Simulation summary

first transition state in the aqueous cleavage of the Si-C bond of Si(OH)3-CH2F (a cluster model of a low-k film, as made or after a plasma) by HF2⁻, 3 further explicit waters, etchant at 1 mol/L, associative path; at this point: Si-F forms and H transfer by B3LYP-D4/C-PCM => Si-C distance (bond to the leaving group) 1.894 Å, magnitude of the imaginary frequency 108 cm-1, Si-F distance (forming bond) 2.216 Å, angle between the forming bond and the bond to the leaving group 78 degrees
second transition state in the aqueous cleavage of the Si-C bond of SiF3-CH2Cl (a cluster model of a low-k film, as made or after a plasma) by HF, 3 further explicit waters, etchant at 1 mol/L, associative path; at this point: Si-C breaks and H transfer by B3LYP-D4/C-PCM => Si-C distance (bond to the leaving group) 2.360 Å, magnitude of the imaginary frequency 1251 cm-1
vapor-phase protolysis SiF(CH3)2(N(CH3)2) + HF → SiF2(CH3)(N(CH3)2) + CH4 by ωB97X-D3(BJ) => Si-C distance (reacting bond in the first reactant) 1.86 Å, Si-C Mayer bond order (reacting bond in the first reactant) 1.13, Hirshfeld charge on the Si in the first reactant 0.46 e, H-F distance (reacting bond in the second reactant) 0.93 Å, H-F Mayer bond order (reacting bond in the second reactant) 0.97
first-order saddle point on the gas-phase ligand-exchange pathway from Pt(CH2CHCH2)2 + Si2H6 to PtH(CH2CHCH2) + CH2CHCH2SiH2SiH3, singlet path, step 2 of 2 by ωB97X-D3(BJ) => Si-C distance (bond that the reaction forms) 2.18 Å, Si-C Mayer bond order (bond that the reaction forms) 0.62
the gas-phase protolysis Si(CH3)2(N(CH3)2)(OH) + H2O → Si(CH3)(N(CH3)2)(OH)2 + CH4 by ωB97X-D3(BJ) => Si-C distance (reacting bond in the first reactant) 1.87 Å, Si-C Mayer bond order (reacting bond in the first reactant) 1.12, Hirshfeld charge on the Si in the first reactant 0.45 e, H-O distance (reacting bond in the second reactant) 0.96 Å, H-O Mayer bond order (reacting bond in the second reactant) 1.00
the transition state of the gas-phase reaction Ru(C2H5)Cp(CO)2 + Si(CH3)(OSiH3)3 → Ru(C2H5)(CH3)(CO)2 + Si(OSiH3)3(cyclo[CHCHCHCHCH]), singlet path; second reactant: a molecular model of a methyl; surface modeled: a low-k organosilicate by ωB97X-D3(BJ) (remark: another of the model's groups binds in the highest saddle, which may lie too low) => Si-C distance (forming bond) 1.91 Å, Si-C Mayer bond order (forming bond) 0.95
product complex of the gas-phase reaction Mo(MeCp)(CO)2(NO) + SiH(OSiH3)3 → MoH(CO)2(NO) + Si(OSiH3)3(cyclo[C(CH3)CHCHCHCH]), singlet; second reactant: a molecular model of a hydride; surface modeled: silica by ωB97X-D3(BJ) => Si-C distance (bond that the reaction forms) 1.88 Å, Si-C Mayer bond order (bond that the reaction forms) 0.96
the intermediate in the aqueous cleavage of the Si-C bond of Si(OSiH3)(OH)2-CH3 (a cluster model of a low-k organosilicate) by two HF, 3 further explicit waters, etchant at 1 mol/L, its parts already together, associative path; at this point: adduct by B3LYP-D4/C-PCM => Si-C distance (bond to the leaving group) 1.868 Å, Si-F distance (new bond) 1.742 Å, angle between the new bond and the bond to the leaving group 94 degrees
gas-phase reaction SiH3N(CH3)2 + Ga(CH3)3 → SiH2(CH3)(N(CH3)2) + GaH(CH3)2 by ωB97X-D3(BJ) => Si-C distance (new bond in the first product) 1.87 Å, Si-C Mayer bond order (new bond in the first product) 1.10, Hirshfeld charge on the Si in the first product 0.36 e, Ga-H distance (new bond in the second product) 1.58 Å, Ga-H Mayer bond order (new bond in the second product) 0.94, Hirshfeld charge on the Ga in the second product 0.47 e
first transition state in the aqueous oxidation of the Si-C bond of Si(OH)2F-CH3 (a cluster model of a low-k organosilicate) by peracetic acid, 3 further explicit waters, etchant at 1 mol/L, multistep oxidation; at this point: Si-O forms and H transfer by B3LYP-D4/C-PCM => Si-C distance (bond to the leaving group) 1.857 Å, magnitude of the imaginary frequency 252 cm-1, Si-O distance (forming bond) 2.082 Å, angle between the forming bond and the bond to the leaving group 85 degrees
gas-phase insertion pathway from SiH(CH3)3 + SiCl2 to CH3SiH(CH3)SiCl2CH3 by ωB97X-D3(BJ) => Si-C distance (broken bond, in the product) 3.59 Å, Si-C Mayer bond order (broken bond, in the product) 0.00, Si-Si distance (new bond in the product) 2.32 Å, Si-Si Mayer bond order (new bond in the product) 0.91, Si-C distance (new bond in the product) 1.85 Å, Si-C Mayer bond order (new bond in the product) 1.17
product complex of the gas-phase ligand exchange Mo(CH2CHCH2)Cp(CO)2 + SiCl4 → MoCpCl(CO)2 + SiCl3CH2CHCH2, singlet by ωB97X-D3(BJ) => Si-C distance (bond that the reaction forms) 1.85 Å, Si-C Mayer bond order (bond that the reaction forms) 1.12
the second intermediate in the aqueous cleavage of the Si-C bond of SiF3-CH=CH2 (a cluster model of a low-k film, as made or after a plasma) by HF2⁻, 3 further explicit waters, etchant at 1 mol/L, associative path; at this point: adduct by B3LYP-D4/C-PCM => Si-C distance (bond to the leaving group) 1.908 Å
first transition state in the aqueous cleavage of the Si-C bond of Si(OH)3-CH2Si(OH)3 (a cluster model of SiC or SiCO) by HF, 3 further explicit waters, etchant at 1 mol/L, associative path; at this point: Si-F forms and H transfer by B3LYP-D4/C-PCM => Si-C distance (bond to the leaving group) 1.868 Å, magnitude of the imaginary frequency 166 cm-1, Si-F distance (forming bond) 2.117 Å, angle between the forming bond and the bond to the leaving group 86 degrees